| formula | symmetry | method | remark | ΔH_mix relative to MnCo₂Ga₃ (P4/mmm) and MnCo₂In₃ (P4/mmm) [meV atom⁻¹] |
|---|---|---|---|---|
| Mn2Co4In3Ga3 | I4/mmm | rVV10 | doubtful: it includes the strain energy of another functional's geometry | 63.19 |